[r2SCAN meta-GGA] tetragonal Ag1 Co1 Ni1 (space group I4mm, tetragonal): density of states within about 0.2 eV of the Fermi level = 0.724 states/eV per atom, mean Fermi velocity = 3.232 10⁵ m/s, spin polarisation near the Fermi level = -61.90 %, largest spin moment on one atom = 2.041 μB
[vdW-DF3-opt1] orthorhombic Se1 Si1 Zr3 (space group Cmcm, orthorhombic), (001) plane strained biaxially by +2.4%: density of states within about 0.2 eV of the Fermi level = 0.719 states/eV per atom, energy relative to the unstrained cell = 10.64 meV/atom, mean in-plane stress, positive in tension = 3.016 GPa